DFT results

formula; system; functional; remark; closest tungsten–arsenic distance, charge state +3 [Å]
InAs; W in an interstitial position (Wᵢ); r²SCAN+rVV10; this charge state isn't settled; 2.53